Formula	Case	Theory	Remark	¹⁷O quadrupole coupling constant (C_Q) [MHz]
a-InGaZnO4 (low density, 4.75 g/cc)	O atom (bonded to 2 In and 2 Zn; 3.22 Å from the defect) at an O vacancy holding one H (charge +1; as H on metal; the missing O was bonded to 2 In and 1 Zn; nearest metals In at 1.7 Å, In at 2.4 Å, Ga at 3.1 Å, Zn at 3.3 Å and In at 3.6 Å)	LAK on r²SCAN geometries	such values missed their lab check; a learned potential made the glass	2.62